Simulation summary

Compound; Symmetry; Theory; Remark; ε_∞ (isotropic average); Long-wavelength refractive index n_∞ averaged over polarisation directions
tetragonal MgIn₂Te₄; No. 121; r²SCAN+D3(BJ); doubtful; 7.530; 2.744